Computed values

- an O vacancy with added Se near the interface of amorphous SiO2 on amorphous InGaZnO4, 1.3 Å into the amorphous InGaZnO4 from interface 1: hybrid DFT (HSE06) (remark: one site in one model; the passivant doesn't stay bonded at the defect) net spin moment (charge state +6) 0.00 μB, length of the Se atom's shortest bond, to O (charge state +6) 1.683 Å, intrinsic atomic orbital (IAO) charge of the Se atom (charge state +6) 1.72 e
- SiH3N(CH3)2(ads) → N(CH3)2(ads) + SiH3(ads) on the Si-terminated (111) surface of NiSi2 at a CH2CHCH2 precoverage of 5.2 nm⁻², supercell area of 1.15 nm²: harmonic transition-state theory on r²SCAN+rVV10//rev-vdW-DF2 (remark: the same calculation in rev-vdW-DF2 missed its lab check on clean surfaces' barriers; the layer has a lower arrangement that the search missed; the barrier may be too high, as the path starts above the reactants' lowest state; the surface itself rearranges; the search may have missed a lower arrangement of the layer; the path may rise further; only an estimate, as no saddle converged; may be too fast, as any rise to the separated fragments isn't counted) log10 of the reaction probability per collision from the gas (300 °C, if the layer doesn't block it) -24.4
- monoclinic ZrO2, Ir at the Zr position, charge -2, spin 1/2, about C1 symmetry, nucleus: Zr with 7 O at 2.03 to 2.29 Å, 3.81 Å from the atom with the most spin: hybrid DFT (HSE06) (remark: hardly checked against measurements for such a metal; this charge is never the stable one; the isotropic part lacks core polarization) axial ⁹¹Zr hyperfine coupling b (A∥ = a + 2b) -0.46 MHz
- dissociation of adsorbed TaCl5 into adsorbed TaCl4 and Cl on the I-covered, Al-terminated Al3Ta(110) surface (4.3 I nm⁻²), supercell area of 1.4 nm²: harmonic transition-state theory on rev-vdW-DF2 (remark: this method missed its lab check on clean surfaces' barriers; any barrier to entering the layer is left out) log10 of the reaction probability per collision from the gas (300 °C, if the layer doesn't block it) -3.3
- c-Si, In on a lattice site next to C on a lattice site, spin-polarized, total moment 1 μB at charge state 0 and 0 μB at charge state -1: HISS (remark: from an extrapolated curve; such barriers missed their lab check, and real ones can be far lower) Marcus capture barrier (electron capture at charge 0) 1.78 eV, classical capture barrier from the configuration-coordinate curves (hole capture at charge -1) 0.00 eV, Marcus capture barrier (hole capture at charge -1) 0.00 eV
- tetragonal (P42/nmc) HfO2 with Ti on 12.5% of the cation sites, clamped to the polar phase's (001) plane at 0% biaxial strain, in its own lowest orientation, one quasi-random Hf28Ti4O64 cell: HSE06 on r²SCAN+rVV10 geometries (remark: the same calculation in r2SCAN+rVV10 missed its lab check; the tetragonal cell is distorted, and is tetragonal only on average) energy relative to the polar Pca21 film 26.0 meV per formula unit
- amorphous indium zinc oxide with an atomic In:Zn ratio of 1:3, O atom (bonded to 4 Zn; 2.95 Å from the defect) at an O vacancy holding one H (charge +1; as H on metal; the missing O was bonded to 1 In and 3 Zn; nearest metals Zn at 1.7 Å, Zn at 2.2 Å, In at 2.2 Å, Zn at 2.5 Å and Zn at 3.2 Å): LAK on r²SCAN geometries (remark: such values missed their lab check; a learned potential made the glass) quadrupole coupling C_Q of ¹⁷O 1.25 MHz
- amorphous indium zinc oxide with an atomic In:Zn ratio of 2:1, O atom (bonded to 4 In at 2.19 to 2.27 Å), pristine, quenched model 8: HSE06 on r²SCAN geometries (remark: such values missed their lab check; a learned potential made the glass) quadrupole coupling C_Q of ¹⁷O 2.90 MHz